Computed values

[DFT (r2SCAN)] americium(III) oxychloride in P4/nmm: free-carrier plasma energy without interband screening = 0.51 eV, minimum unscreened plasma energy over polarizations = 0.16 eV, total solar absorptance of an opaque surface = 87 %, luminous transmittance of a 10 nm thick film = 96 %, absorptive part ε2 of the interband dielectric function averaged from 800 to 2500 nm = 2.1
[DFT (r2SCAN)] SrAu₃In₃ in Pmmn: free-carrier plasma energy without interband screening = 4.77 eV, minimum unscreened plasma energy over polarizations = 4.26 eV, lowest bulk plasmon energy = 10.98 eV, −Re(ε)/Im(ε) at a wavelength of 633 nm = 0.92, total solar absorptance of an opaque surface = 30 %, luminous transmittance of a 10 nm thick film = 29 %
[DFT (r2SCAN)] La2RhAgIn in P21/m: free-carrier plasma energy without interband screening = 2.52 eV, minimum unscreened plasma energy over polarizations = 1.96 eV, lowest bulk plasmon energy = 11.37 eV, total solar absorptance of an opaque surface = 44 %, luminous transmittance of a 10 nm thick film = 27 %, width of the hyperbolic region = 0.00 eV
[DFT (r2SCAN)] Au₃Zn₇ in C2/m: free-carrier plasma energy without interband screening = 8.49 eV, minimum unscreened plasma energy over polarizations = 8.11 eV, lowest bulk plasmon energy = 11.26 eV, −Re(ε)/Im(ε) at a wavelength of 633 nm = 1.4, total solar absorptance of an opaque surface = 17 %, luminous transmittance of a 10 nm thick film = 20 %
[DFT (r2SCAN)] MgNi₄P₃ in P4/mmm: free-carrier plasma energy without interband screening = 4.84 eV, minimum unscreened plasma energy over polarizations = 3.90 eV, lowest bulk plasmon energy = 20.73 eV, −Re(ε)/Im(ε) at a wavelength of 633 nm = 0.22, total solar absorptance of an opaque surface = 44 %, luminous transmittance of a 10 nm thick film = 47 %
[DFT (r2SCAN)] Ba₂ScTiS₆ in R-3m: free-carrier plasma energy without interband screening = 1.87 eV, minimum unscreened plasma energy over polarizations = 1.45 eV, lowest bulk plasmon energy = 0.94 eV, transparency window width above the plasmon energy = 0.00 eV, total solar absorptance of an opaque surface = 71 %, luminous transmittance of a 10 nm thick film = 59 %
[DFT (r2SCAN)] BaAg₈Zn₄ in I4/mmm: free-carrier plasma energy without interband screening = 5.64 eV, minimum unscreened plasma energy over polarizations = 5.37 eV, lowest bulk plasmon energy = 7.43 eV, −Re(ε)/Im(ε) at a wavelength of 633 nm = 1.6, total solar absorptance of an opaque surface = 21 %, luminous transmittance of a 10 nm thick film = 34 %
[r2SCAN+rVV10] SnSbSe3 in P21/m: free-carrier plasma energy without interband screening = 2.58 eV, minimum unscreened plasma energy over polarizations = 2.45 eV, lowest bulk plasmon energy = 17.20 eV, total solar absorptance of an opaque surface = 56 %, luminous transmittance of a 10 nm thick film = 22 %, width of the hyperbolic region = 0.00 eV